MgSr8Ba2 in C2/m / DFT-r2SCAN / density of states within about 0.4 eV of the Fermi energy: 1.354 states/eV per atom
Rh3V in Pm-3m, Cr_Rh defect, 1 out of 24 / DFT-r2SCAN / density of states within about 0.4 eV of the Fermi energy: 0.694 states/eV per atom / spin polarisation in the vicinity of the Fermi level: -5.64 % / total magnetization of the cell: 1.816 Bohr magnetons / highest spin magnetic moment among all atomic sites: 2.609 Bohr magnetons
SnSeTe in Pnma / BEEF-vdW / density of states within about 0.4 eV of the Fermi energy: 0.233 states/eV per atom
Ba2Pd3AuSn4 in P-4m2, neutral Sn vacancy (site 2 of 3), 30-atom cell / DFT-PBEsol / density of states within about 0.4 eV of the Fermi energy: 0.565 states/eV per atom
InRh4Hf3 in R-3m / TM / density of states within about 0.4 eV of the Fermi energy: 0.704 states/eV per atom
L12 Cu3Au in Pm-3m, Ga_Au defect, 1 out of 8 / DFT-PBEsol / density of states within about 0.4 eV of the Fermi energy: 0.309 states/eV per atom
Sb5Se8 in F-43m, S_Se defect (3-fold site), 1 out of 32 / DFT-r2SCAN (remark: doubtful: the cells may differ in a second way, such as a distortion that only some of them made, so their differences needn't come from the stated change) / density of states within about 0.4 eV of the Fermi energy: 0.192 states/eV per atom
Pd8InSn2 in Immm / r2SCAN+D3(BJ)-ATM / density of states within about 0.4 eV of the Fermi energy: 0.313 states/eV per atom
La2Pt3Al4Sn in P-4m2, Ge substituting for Sn, 1 in 4 / DFT-PBEsol / density of states within about 0.4 eV of the Fermi energy: 0.595 states/eV per atom
Nb8N in P42/mnm / DFT-PBEsol / density of states within about 0.4 eV of the Fermi energy: 0.877 states/eV per atom
indium monotelluride-II, As_In defect, doped with 3.7% arsenic / DFT-HSE06 (remark: doubtful) / density of states within about 0.4 eV of the Fermi energy: 0.395 states/eV per atom
Mo3W2Ta in P4/mmm, neutral W_Ta defect, 24 atoms per supercell / DFT-r2SCAN / density of states within about 0.4 eV of the Fermi energy: 0.465 states/eV per atom